Computed values

At the MACE-MPA-0 (machine-learned potential) level, monoclinic Ga4PSb2As in Pm shows an arithmetic mean of the Voigt and Reuss shear moduli of 29.63 GPa, a Hill Young's modulus EH of 75.53 GPa, a νH of 0.275, a calculated Vickers hardness (empirical relation) of 4.474 GPa, a longitudinal sound velocity vl (polycrystalline) of 4.336 km s⁻¹ and a shear sound speed (polycrystalline) of 2.417 km s⁻¹.